At the PBEsol (partly with r²SCAN force constants) + T-matrix and Boltzmann transport level, Ru substituting for B in cubic BP (defects of charge +1, ignoring scattering from mobile carriers) (remark: the same calculation in r2SCAN missed its lab check on dopants that give free carriers; from a small supercell, whose images affect the defect strongly) shows a defect concentration nd that lowers κL by 10% at 300 K of 1.1e+18 cm⁻³ and a defect concentration nd that lowers κL by 50% at 300 K of 3e+19 cm⁻³.
At the LC-ωPBE-D3(BJ)/SMD//B3LYP-D4 level, HF₂⁻-induced Si–Si cleavage of SiH₂(OH)-Si(SiH₃)₃ in water (cluster model for Si) (3 additional explicit water molecules, 1 M etchant, associative mechanism) (remark: this method missed its lab check) shows a ΔG(separated reactants → product complex) at 25 °C of -77.9 kJ/mol.
According to DFT (r2SCAN), an interstitial H atom close to the interface of HfO₂/SiO₂ with Si₀.₇₅Ge₀.₂₅(001) pseudomorphically strained to Si (1.6 Å into the amorphous SiO2 from interface 1, the upper (001) face of Si0.75Ge0.25 against SiO2, bonded to 1 O at charge +1, bonded to 1 Si at charge -1) (remark: one site in one model; shallow levels aren't counted) has a lowest-energy charge state over the entire Si₀.₇₅Ge₀.₂₅ bandgap of -1 e.
According to hybrid DFT (HSE06), F substituting for O in alpha-quartz GeO₂ (remark: this method missed its lab check) has a maximum stable charge state of 1 e and a lowest thermodynamically stable charge state of -1 e.
At the DFT (r2SCAN) level, the coherent interface of W(001) with TiN(001) (1:1 coincidence cell, rotation angle 0°, TiN strained by 5.9% and 5.9%) (remark: this method missed its lab check; an idealized interface; the partner is strained, as a thick film wouldn't be; a lower structure may exist) shows a work of adhesion, Wad of 5.52 J/m^2.
According to RPBE-D3//r²SCAN+rVV10, OH adsorbed on hydroxylated α-Al2O3(0001), with 15.3 bridging OH per nm² (coverage 0.73 per nm², reacted: OH2 (with H from the surface, unbound)) (remark: not checked against measurements; other products may be lower) has a reactive adsorption energy from the gas (negative if exothermic) of -1.00 eV.
According to PBE0-D3(BJ)/SMD//B3LYP-D4 with 12 explicit outer waters, the aqueous equilibrium [FeF3(H2O)3]⁻ + F⁻ ⇌ [FeF4(H2O)2]²⁻ + H2O (remark: the same calculation in ωB97M-V/SMD missed its lab check; the method's mean absolute error on like measurements is 2.2 log units; a structure keeps a stray imaginary mode) has a binding constant expressed as log10 K at 25 °C of -4.0.
According to DFT (r2SCAN), an unsupported nanowire of diameter 0.46 nm with its axis along [100], made of Al-Ti compound Al₃Ti (I4/mmm) (D022 structure, 4 atoms per repeat, as Al3Ti) (remark: magnetic here, unlike the bulk, perhaps spuriously; functionals differ widely on its moments; another spin state competes) has a highest atom-resolved magnetic moment of 1.13 Bohr magnetons, a minimum local magnetic moment (negative if antiparallel to the largest) of -0.10 Bohr magnetons and a summed site magnetic moments Σm_i per 4-atom cell of 1.03 Bohr magnetons.
At the optB88-vdW//r²SCAN+rVV10 level, the reaction SiH3(NiPr2) → SiH3* + NiPr2* (SiH3(NiPr2) = (diisopropylamino)silane) at a full inhibitor layer of butanethiol (bound by BuSH → C4H9S* + ½ H2; 5.9 per nm²), less one molecule per cell, on clean Mo(110) (1.54 nm² supercell) (remark: not checked against measurements; from a constrained structure, not a true saddle; the inhibitors move aside, over an unknown barrier) shows an ETS relative to the separated reactants of 2.18 eV, a reaction barrier from the adsorbed state of 2.83 eV and a ΔETS = ETS(with inhibitor) − ETS(without inhibitor), best site on each surface of 4.40 eV.
According to r²SCAN+rVV10, non-polar orthorhombic (Pbcn) ZrO2 with Sn on 18.8% of the cation sites (stress-free, one quasi-random Zr26Sn6O64 cell) (remark: not checked against measurements) has a shortest axis of the pseudocubic unit cell of 4.973 Å, an intermediate edge length of the pseudocubic cell of 5.196 Å and a largest pseudocubic lattice parameter of 5.657 Å.
According to r²SCAN+rVV10, perovskite CaTiO3 with 2 La for Ca and 2 Ga for Ti in 8 formula units (one quasi-random cell, stress-free) (remark: not checked against measurements; the perovskite cell's tilts and polarity may come from its cation order) has a formation energy relative to 0.75 perovskite CaTiO₃ + 0.25 perovskite LaGaO₃ of 31.9 meV per formula unit.
At the rev-vdW-DF2 level, surface decomposition of C₂H₅* to CH₃CH* + H* on the Si termination of TiSi₂(111) in the C54 phase shows a breaking C-H bond distance at the TS of 1.73 Å, an abs(ν_imag) at the TS, rigid slab of 808 cm^-1, a transition-state net Bader charge of the adsorbate of -1.18 e and a zero-point energy correction to the forward activation energy of -0.15 eV.